DFT results

Crystal  Space group  Theory  Atomic volume [Å³/atom]
SnGeSi8  Cm  GFN1-xTB (tight binding)  23.0